We ran r2SCAN+rVV10 on Cs4Ge(P2S6)2 (C2/c) and found that its electron effective mass m* is 2.20 m_0.